First-principles data

Crystal, Space group, Case, Functional, Remark, Result
tetragonal Nb5Mo3, P4/mmm, -, r²SCAN+rVV10, -, density of states within about 0.2 eV of the Fermi energy 0.813 states/eV per atom
tetragonal In4GeSb2Se, I-42m, -, vdW-DF2, -, volume per atom 37.1 Å³/atom
monoclinic C20H8N2S4, P2_1, P = 3 GPa, HSE12, -, electron effective mass 5.86 m_0
rhombohedral Ta2VFe3, R-3m, +1.5% isotropic strain within the (0001) plane, r²SCAN, doubtful, density of states within about 0.2 eV of the Fermi energy 0.725 states/eV per atom; DOS spin polarization near E_F 19.96 %; largest on-site spin moment 2.377 Bohr magnetons; orbital magnetic moment μ_L of the most magnetic species 0.047 Bohr magnetons; strain energy E_s 7.010 meV per atom; half-trace of the in-plane stress tensor (compression negative) 5.326 GPa